Computed values

compound  system  functional  remark  binding energy offset of the titanium 2p3/2 photoemission peak from the substrate's own peak [eV]  initial-state term of ΔE$_{B}$(Ti 2p3/2) relative to the substrate line [eV]  final-state contribution to the Ti 2p3/2 core-level shift relative to the substrate peak [eV]
hydroxylated anatase TiO$_{2}$(001) slab with 4.7 terminally bound OH per nm² of surface  Ti atom (in C7H11NTi; bonded to N and 5 C, and to 2 O of the surface) of the adsorbed product of the step O-H* + O-Ti(C5H5)(NMe2)2* → (O)2Ti(C5H5)(NMe2)* + HNMe2 (earlier: TiCp(NMe2)3 binds at O-H and loses NMe2 as HNMe2), coverage 0.78 per nm²  r²SCAN ΔSCF on r²SCAN+rVV10 geometries  its lab check passed, but had no case like this; the real surface's full reconstruction is left out; the product may have lower forms; less sure for a transition metal in a compound  -1.59  -1.65  0.06